transition-state theory on optB88-vdW//r2SCAN+rVV10 run on amorphous HfO₂ film surface with an areal OH density of 6.7/nm², reaction O-H* + Ru(tmm)(CO)3 → O-Ru(CO)3(tmm·H)* (Ru(tmm)(CO)3 = tricarbonyl(trimethylenemethane)ruthenium) at a full inhibitor layer of aniline (bound by aniline + OH* → C6H6N* + H2O; 4.2 per nm²), less one molecule per cell,, 1.19 nm² cell, gas at 10 Pa (remark: not checked against measurements; one patch of a glass that a learned potential made; the product can fall back, so it assumes a further step that takes 1 s; with estimated vibrations) finished: log10 of the net rate per site in s⁻¹, ignoring competing reactions (150 °C) = -29.9, log10 of the net rate per site in s⁻¹, ignoring competing reactions (250 °C) = -25.3, log10 of the net rate per site in s⁻¹, ignoring competing reactions (350 °C) = -23.5
harmonic transition-state theory on optB88-vdW//rev-vdW-DF2 run on reaction MoH2Cp2* → MoH2(cyclo[CCHCHCHCH])(Cp)* + H* on Mo(110) precovered with 11.4 H per nm², 1.75 nm² cell (remark: the same calculation in rev-vdW-DF2 missed its lab check on clean surfaces' barriers; an adsorbed state may be short-lived; the barrier may be far too high, as the path may not begin at the reactant's lowest pose; may be too fast, as any rise to the separated fragments isn't counted) finished: log10 of the forward rate constant in s⁻¹ (200 °C) = 4.0, log10 of the forward rate constant in s⁻¹ (300 °C) = 5.6, log10 of the forward rate constant in s⁻¹ (400 °C) = 6.8
ωB97X-D3(BJ) run on gaseous MgCp(SMe), name: (cyclopentadienyl)(methanethiolato)magnesium finished: zero-point energy = 3.367 eV
HSE06 on r2SCAN geometries run on non-crystalline In-Zn oxide of metal composition In:Zn = 1:1, O atom (bonded to 1 In and 2 Zn; to 1 In and 3 Zn without the defect; 2.77 Å from the defect) at an O vacancy (charge +2; the missing O was bonded to 3 In and 1 Zn; nearest metals Zn at 2.1 Å, In at 2.4 Å, In at 2.6 Å, In at 2.7 Å and Zn at 2.8 Å) (remark: such values missed their lab check; a learned potential made the glass) finished: quadrupole coupling C_Q of ¹⁷O = 3.44 MHz
HSE06 run on InGaZnO4 (P2/m), Tc on Ga's site, Ga and Zn ordered in rows, charge +2, spin 1, about Cs symmetry, nucleus: In with 6 O at 2.13 to 2.26 Å, 3.67 Å from the atom with the most spin, mean of 2 alike (remark: the isotropic part lacks core polarization) finished: isotropic ¹¹⁵In hyperfine coupling a = 14.5 MHz, axial ¹¹⁵In hyperfine coupling b (A∥ = a + 2b) = 1.86 MHz
CCSD(T)//ωB97X-D3(BJ) run on the gas-phase dissociative ionization e⁻ + IrCl(OH) → IrCl⁺ + OH + 2 e⁻ (remark: not checked against measurements) finished: thermochemical threshold energy at 0 K = 12.89 eV
r²SCAN run on the Σ61 (954)[-111] symmetric tilt grain boundary in fcc Ir (remark: this method missed its lab check) finished: grain boundary energy = 1.529 J/m², excess volume per area = 0.29 Å
HSE06 run on ferroelectric LiNbO₃, molybdenum substituting for niobium finished: distance from the Mo atom to its nearest neighbour, O (charge -2) = 2.05 Å, displacement of the Mo atom from the lattice site (charge -2) = 0.16 Å
PBE0-D3(BJ)/SMD//B3LYP-D4 run on wet-etch reaction in which aqueous HF₂⁻ breaks the Si-Si bond of silicon modeled as a SiH₂(OH)-SiH(SiH₃)₂ cluster, 3 further explicit waters, etchant at 1 mol/L, associative path (remark: this method missed its lab check) finished: Gibbs energy of the reactant complex relative to the separated reactants (25 °C) = 17.1 kJ/mol, Gibbs energy of the first transition state relative to the separated reactants (Si-F forms, 25 °C) = 56.4 kJ/mol, Gibbs energy of the first intermediate relative to the separated reactants (adduct, 25 °C) = 33.3 kJ/mol, Gibbs energy of the second transition state relative to the separated reactants (Si-Si breaks, 25 °C) = 45.9 kJ/mol, Gibbs energy of the second intermediate relative to the separated reactants (with the bond broken and a new group on the center, 25 °C) = 37.7 kJ/mol, Gibbs energy of the third transition state relative to the separated reactants (H transfer, 25 °C) = 38.2 kJ/mol
DLPNO-CCSD(T)/CBS//B3LYP-D4 plus ωB97M-V/SMD solvation with no outer waters run on the aqueous equilibrium [Zn(H2O)6]²⁺ + N2H4 ⇌ [Zn(N2H4)(H2O)5]²⁺ + H2O, ligand, in any protonation state: hydrazine (remark: the same calculation in ωB97M-V/SMD missed its lab check; the method's mean absolute error on like measurements is 9.5 log units) finished: log10 of the binding constant at 25 °C = 3.6
r2SCAN+rVV10 run on bare TiN(100) slab, inhibitor layer of isopropanol (bound by iPrOH → C3H7O* + ½ H2), 1.78 nm² cell, 0.6 molecules per nm² (remark: its electronic state is in doubt) finished: work function = 2.78 eV
HSE06 (relaxed in HSE06) run on Cl_O in a-Ga₂O₃, mean over sites (remark: a learned potential made the glass; not checked against measurements) finished: reaction energy of filling the O vacancy (negative if favourable) (from ½Cl2, charge 0 when empty and +1 when filled, Fermi level at the conduction band minimum) = -0.26 eV, reaction energy of filling the O vacancy (negative if favourable) (from ½Cl2, charge +2 when empty and +1 when filled, Fermi level at the conduction band minimum) = -2.25 eV
RPBE on rescaled r2SCAN geometries run on Rh (Fm-3m), free-standing 0.66 nm thick (111) film, 3 atomic layers, with 8 Cl atoms/nm² adsorbed in an ordered layer on the top face, 300 K, current along [1-21] (remark: not checked against measurements; the adsorbed atoms are so close that they probably repel and overlap) finished: ballistic conductance per width (Fermi level shifted by -0.2 eV) = 14.3 G₀/nm, ballistic conductance per width (Fermi level shifted by -0.1 eV) = 14.5 G₀/nm, ballistic conductance per width (Fermi level shifted by +0.1 eV) = 13.1 G₀/nm, ballistic conductance per width (Fermi level shifted by +0.2 eV) = 13.3 G₀/nm
transition-state theory on RPBE//r2SCAN+rVV10 run on OH-covered a-SiO₂ with 4.1 OH nm⁻², reaction O-H* + SiH4 → O-SiH3* + H2 (first ligand exchange), 1.45 nm² cell (remark: r2SCAN+rVV10 missed its lab check on barriers; one patch of a glass that a learned potential made) finished: log10 of the rate of crossing the barrier in s⁻¹ (from the gas at 1 Torr, per free site, 100 °C) = -19.3, log10 of the rate of crossing the barrier in s⁻¹ (from the gas at 1 Torr, per free site, 200 °C) = -14.8, log10 of the rate of crossing the barrier in s⁻¹ (from the gas at 1 Torr, per free site, 300 °C) = -11.8, log10 of the rate of crossing the barrier in s⁻¹ (from the gas at 1 Torr, per free site, 400 °C) = -9.8
B3LYP-D4/C-PCM run on third transition state in the aqueous cleavage of the Si-O bond of SiF3-OSi(OH)3 (a cluster model of SiO2) by water (helped by ethylenediamine), 3 further explicit waters, etchant at 1 mol/L, associative path; at this point: Si-O forms and H transfer finished: Si-O distance (bond to the leaving group) = 1.705 Å, magnitude of the imaginary frequency = 71 cm-1, Si-O distance (forming bond) = 2.893 Å, angle between the forming bond and the bond to the leaving group = 73 degrees
LAK on r2SCAN geometries run on amorphous In-Zn oxide (In:Zn = 1:3), Zn atom (bonded to 4 O; 3.60 Å from the defect) at an O vacancy holding one H (charge +1; as H on metal; the missing O was bonded to 2 In and 1 Zn; nearest metals Zn at 1.8 Å, In at 2.1 Å, Zn at 2.7 Å, In at 2.7 Å and Zn at 2.9 Å) (remark: such values missed their lab check; a learned potential made the glass; includes a lasting rearrangement of the glass) finished: quadrupole coupling C_Q of ⁶⁷Zn = -14.6 MHz
optB88-vdW//rev-vdW-DF2 run on reaction Ni(tmeda)* → Ni(CH3N(CH3)CH2CHN(CH3)CH3)* + H* on Al/Ni-terminated NiAl(110), tmeda: tetramethylethylenediamine (remark: this method puts whole depositions too far uphill) finished: reaction energy (each species adsorbed separately) = 0.41 eV
r²SCAN run on Si dangling bond (backed by three O) with added S near the interface of SiO2 on Si(001), 3.1 Å into the amorphous SiO2 from interface 1 (remark: one site in one model; the site was built around H, so may be tight; a lower structure may be missing; not checked against measurements) finished: passivation reaction energy (negative if exothermic) exchanging atoms with orthorhombic S8 (Fermi level at mid-gap of Si) = -1.68 eV, passivation reaction energy (negative if exothermic) from H2S, releasing H2 (Fermi level at mid-gap of Si) = -1.40 eV
r2SCAN+rVV10 run on layered hexagonal GaN doped with 8.33 cat% Sc, held flat, clamped to the wurtzite phase's (0001) plane at -1% biaxial strain, one quasi-random Ga44Sc4N48 cell (remark: not checked against measurements) finished: energy relative to the wurtzite film = 570.0 meV per formula unit
HSE06 on r2SCAN geometries run on non-crystalline Ga-Zn oxide of metal composition Ga:Zn = 1:2, Ga atom (bonded to 4 O; 3.77 Å from the defect) at an O vacancy (charge +2; the missing O was bonded to 1 Ga and 3 Zn; nearest metals Ga at 2.1 Å, Zn at 2.2 Å, Zn at 2.4 Å, Zn at 3.1 Å and Zn at 3.1 Å) (remark: such values missed their lab check; a learned potential made the glass) finished: quadrupole coupling C_Q of ⁷¹Ga = 21.7 MHz
r2SCAN+rVV10//rev-vdW-DF2 run on surface reaction CH₂NC(CH₃)NC_ads → CHNC(CH₃)NC_ads + H_ads on single-crystal Ni(111) (remark: not checked against measurements) finished: reaction energy (each species adsorbed separately) = -0.24 eV
PBEsol (partly with r2SCAN force constants) + T-matrix and Boltzmann transport run on zinc-blende GaSb (No. 216), germanium substituting for gallium, charge +1, no free-carrier scattering, 1e20 defects/cm³ (remark: the same calculation in r2SCAN missed its lab check on dopants that give free carriers; the defect's scattering is probably a little low; the change in the bonds probably reaches beyond the atoms calculated; the host's gap nearly or wholly closes in this functional) finished: reduction of the lattice thermal conductivity at 300 K = 6.2 %, added thermal resistivity at 300 K = 2.2 m K/kW
RPBE + dilute-defect thermodynamics with r2SCAN vibrations run on Ni2Si (Pnma), Ni vacancy, site of multiplicity 4 and symmetry .m., lowest such form found (remark: the same calculation in r2SCAN missed its lab check on diffusion in compounds) finished: log10 of the equilibrium concentration per lattice site at 400 °C (stoichiometric crystal) = -6.3, log10 of the equilibrium concentration per lattice site at 400 °C (0.2 at.% excess Ni) = -7.6, log10 of the equilibrium concentration per lattice site at 400 °C (0.2 at.% excess Si) = -2.5
PBEsol run on Re_5 cluster adsorbed on W(110), lowest form found, unreacted with the surface (remark: the same calculation in r2SCAN+rVV10 missed its lab check) finished: binding energy per atom against isolated adatoms (positive if bound) = 0.27 eV, energy to detach one atom as an isolated adatom = 0.36 eV, energy per atom relative to the bulk metal = 0.89 eV, binding energy per atom against free atoms (positive if bound) = 7.89 eV, energy to split into adsorbed clusters of 3 and 2 atoms = 1.03 eV